DFT results

orthorhombic ordered W0.125Mo0.875N in Pmm2, P on the N site (PN) (site 3 of 4), 12.5% P substitution by PBEsol => density of states within about 0.4 eV of the Fermi level 0.437 states/eV per atom
tetragonal Ru-Rh-Al compound RuRhAl2 in P4/mmm, neutral missing Ru atom (VRu), 32-atom supercell, referenced to the pure elements by r²SCAN (remark: doubtful: it includes the strain energy of another functional's geometry) => defect formation energy 1.9 eV